AlSiS (space group R-3m); r2SCAN+rVV10; calculated bandgap 1.10 eV
V2WNb2 (space group R-3m); DFT-HSE06; calculated bandgap 0.00 eV
ordered Sc0.6Ga0.2In0.2N (space group Imm2); DFT-HSE06; calculated bandgap 2.14 eV
LuCoSi (space group P4/nmm); DFT-r2SCAN; calculated bandgap 0.00 eV
ordered SnW0.5Mo0.5Se4 (space group P3m1), at the lattice parameters of Sn2WMoS8; r2SCAN+rVV10; calculated bandgap 0.00 eV
Hf4N4At3Br (space group Fmm2); HSE06+D3(BJ); calculated bandgap 2.09 eV
IrAg2Cu3 (space group P2/m); TM; calculated bandgap 0.00 eV
NaH (space group P63/mmc); TASK; calculated bandgap 5.06 eV
MgAl2Se3S (space group Cm); DD-RSH-CAM; calculated bandgap 3.65 eV
Ga2SnS (space group I-42d); HSEsol+SOC; calculated bandgap 0.88 eV
A15 Mo3Ge; TM; calculated bandgap 0.00 eV [measured: band gap 0 eV (A15, a metal, no gap)]
Hf3TaN3 (space group R3m); optB86b-vdW; calculated bandgap 0.00 eV
Y3InC (space group Pm-3m); DFT-r2SCAN; calculated bandgap 0.00 eV
beta-cristobalite SiO2 (space group I-42d); GW (G0W0@PBE); calculated bandgap 8.94 eV [measured: SiO2 (phase not stated): band gap 9.2 eV]
RbLiCd3O4 (space group Cm), +0.5% uniaxial deformation along [010]; evGW0@r2SCAN; calculated bandgap 1.98 eV
NbRuIrMo (space group Pmmm), at the lattice parameters of NbRuIrCo; DFT-r2SCAN; calculated bandgap 0.00 eV